Calculated properties

Calculations on KSr2SbO (space group P4/mmm) with r2SCAN yield a hole effective mass (harmonic mean over directions) of 0.294 m_0.
With PBEsol, we obtain for B5Al3P5As3 (space group P3m1) a volume of 15.3 Å³/atom.